Calculated properties

[G0W0@ωB97X-D3(BJ)//ωB97X-D3(BJ)] gaseous RuCp, name: (cyclopentadienyl)ruthenium (remark: not checked against measurements): binding energy of occupied level 7 counted down from the HOMO, degenerate levels counted once = 9.6 eV, binding energy of occupied level 8 counted down from the HOMO, degenerate levels counted once = 9.8 eV, binding energy of occupied level 9 counted down from the HOMO, degenerate levels counted once = 12.6 eV, binding energy of occupied level 10 counted down from the HOMO, degenerate levels counted once = 12.9 eV, binding energy of occupied level 11 counted down from the HOMO, degenerate levels counted once = 13.8 eV, binding energy of occupied level 12 counted down from the HOMO, degenerate levels counted once = 14.0 eV